Simulation summary

## non-crystalline InGaZnO$_4$, O atom (bonded to 1 In, 2 Ga and 1 Zn; 3.07 Å from the defect) at interstitial H (charge -1; as H on metal; nearest metals Zn at 1.7 Å, In at 1.8 Å, Ga at 2.9 Å, Zn at 3.0 Å and In at 3.2 Å)
r²SCAN results
remark: such values missed their lab check; a learned potential made the glass; usually not the lowest form at this charge; includes a lasting rearrangement of the glass
¹⁷O quadrupolar coupling constant C_Q: -2.44 MHz
electric-field-gradient (EFG) asymmetry η: 0.63